Calculated properties

According to r²SCAN, Vac_Si-Hf_Si in α-quartz SiO2 (charge 0, atom: Hf with 6 O at 1.89 to 2.77 Å, part of the defect) has a ground-state Bader charge of Hf of 2.65 e.
According to r²SCAN+rVV10, the reaction SnH4(g) → SnH3* + H* (dissociative adsorption) at two neighbouring rebonded atoms at a step's foot (bare Si and bare Si) on clean Si(001)-2×1 with rebonded SB steps (4.73 nm² cell) (remark: not checked against measurements; a structure isn't fully relaxed; the steps were kept buckled, though a level form with spins is lower in some methods) has a product energy referenced to the separated reactants of -2.75 eV.
At the ωB97M-V//PBE0-D3(BJ) level, the gas-phase reaction Zn(acac)2(NCMe) → Zn(acac)2 + MeCN (NCMe: acetonitrile, acac: acetylacetonato) (remark: not checked against measurements; a ligand is only loosely held) shows a reaction enthalpy for bond cleavage at 298 K of 21.9 kJ mol⁻¹, a Gibbs free energy of reaction at 298 K and 1 bar of -15 kJ mol⁻¹, a Gibbs free energy of reaction at 500 K and 1 bar of -43 kJ mol⁻¹ and a Gibbs free energy of reaction at 700 K and 1 bar of -71 kJ mol⁻¹.
At the r²SCAN-D4/SMD//B3LYP-D4 level, Ta–O bond cleavage in TaO(OH)2-OTaO(OH)2 (a cluster model of Ta2O5) by HF in aqueous solution (3 further explicit waters, etchant at 1 mol/L, a path on which the metal first binds the new group) (remark: this method missed its lab check; includes the metal's uptake of water; the metal may hold too few waters; forms with a further bridge, which can be much lower, were left out) shows a Gibbs free energy of the product complex relative to the separated reactants at 25 °C of -84.3 kJ mol⁻¹.
At the r²SCAN+rVV10 level, the etch step (*N)3Si(NH2) + HCl(g) → (*N)3SiCl + NH3(g) (HCl replacing NH2) on amorphous Si3N4 surface terminated with 4.3 NH2 and 4.3 NH per nm² (at the Si that starts bonded to N at 1.72, N at 1.75, N at 1.77 and N at 1.77 Å, whose 1.72 Å bond breaks, 1.16 nm² cell) (remark: one patch of a glass that a learned potential made; one site of one small amorphous model; the saddle covers only a later part of the step; the surface is metastable, as it has a lower form) shows a change in surface-normal dipole per cell at the TS vs. the pre-reaction surface (outward positive) of -0.12 e Å, a charge q on the reacting Si at the TS geometry by Hirshfeld partitioning of 0.49 e, a charge q on the reacting N at the TS geometry by Hirshfeld partitioning of -0.22 e, a charge q on the reacting Cl at the TS geometry by Hirshfeld partitioning of -0.19 e and a charge q on the reacting H at the TS geometry by Hirshfeld partitioning of 0.10 e.
At the RPBE//rev-vdW-DF2 level, the reaction Ni(iPr-dad)2(g) + 1/2 Si2Cl6(g) + 3/2 H2(g) → NiSi(s) + 4 CH3C(CH2)NH2(g) + 2 C2H2(g) + 3 HCl(g) (iPr-dad: 1,4-diisopropyl-1,4-diazabutadiene) (remark: this method missed its lab check, putting depositions too far uphill) shows an electronic energy change of the reaction, ΔE of 5.23 eV, a Gibbs free energy of reaction at 200 °C and 1 bar partial pressure of each gas of -0.26 eV, a Gibbs free energy of reaction at 300 °C and 1 bar partial pressure of each gas of -1.32 eV and a Gibbs free energy of reaction at 400 °C and 1 bar partial pressure of each gas of -2.39 eV.
According to optB88-vdW//rev-vdW-DF2, HCl adsorbed on Mo(110) precovered with 8.9 Cl per nm² (1.12 nm² cell) (remark: the same calculation in rev-vdW-DF2 missed its lab check on clean surfaces) has an adsorption energy (negative values indicate binding) of -0.24 eV.
According to HSE, Vac_Al-N_O in theta-Al2O3 (in its lowest form at each charge) (remark: the supercell may bias an open shell's anisotropy; not checked against measurements) has a formation energy shift per percent of tensile biaxial (001) strain, q = -2, at E_F = E_V of 136 meV/% and a strain sensitivity of the charged-state formation energy at the VBM, q = -2, uniaxial tensile stress along [100], signed per unit tensile strain of -44 meV/%.